DFT results

r2SCAN+rVV10 run on orthorhombic Al5AsO9 (Cmc21) finished: calculated smallest direct band-gap energy E_g,dir = 5.06 eV
DFT-HSE06 run on cubic O4PbSr3 (Pm-3m) finished: calculated smallest direct band-gap energy E_g,dir = 2.18 eV